BaSrO$_4$ (Pmn2$_1$), (100) face, slab thickness = 10.1 Å | PBE+D3(BJ) (remark: doubtful: it includes the strain energy of another functional's geometry) | specific surface energy 0.53 J/m^2
In8 S6 Se1 Te1 (Cm, No. 8) | r2SCAN+D3(BJ)-ATM (remark: doubtful: it includes the strain energy of another functional's geometry) | ΔE$_f$ -0.67 eV atom⁻¹
HgZnS2 (R3m), (11-20) surface, 5.9 Å film | AM05 | calculated band gap 1.89 eV
Li$_2$Mg (Cmcm), neutral Li-on-Mg antisite (LiMg), supercell of 36 atoms, under lithium-rich conditions | PBE+D3(BJ) (remark: doubtful: it includes the strain energy of another functional's geometry) | ΔE$_f$ 0.02 eV